Task: estimate the LDA result for ordered Cu2Sn0.5Ge0.5STe2 (Pmm2, no. 25) (1/1 SL) (remark: doubtful: it includes the strain energy of another functional's geometry).
Answer: formation energy -0.16 eV/atom

Q: What does PET-OMat-S (machine-learned potential) give for CoPdGe2 (P21/c, no. 14) (2/2 SL)?
A: The formation energy is -0.33 eV/atom.

Q: What does LDA give for an atomically thin sheet of SnAsSe3 (bilayer, 0° twist, Se atop Se)?
A: The work function Φ is 5.35 eV.

Task: estimate the HSE06 result for U2SOTe2 (P21/m, no. 11) (2/2 SL).
Answer: max. atomic spin moment m_s 2.055 μ_B

Q: What does HSE06 give for an atomically thin sheet of Mn2Ga2Se5 (bilayer, parallel stacking, Se over Ga)?
A: The max. atomic spin moment m_s is 4.596 μ_B.

Q: What does PBEsol give for pyrite PdSe2?
A: The formation energy is -0.30 eV/atom.

Q: What does r²SCAN give for MgTaAu2 (P4/mmm, no. 123)?
A: The theoretical E_gap is 0.00 eV.

Q: What does r²SCAN give for ordered ZrNbAl0.5Ga0.5 (P4mm, no. 99) (1/1 SL)?
A: The D_calc is 6.721 g/cc, the nearest-neighbor distance averaged over all atoms is 2.791 Å, the a is 3.869 Å, the lattice constant c is 7.676 Å, the average distance from Ga to its 9 nearest neighbors is 2.822 Å and the average distance from Al to its 9 nearest neighbors is 2.829 Å.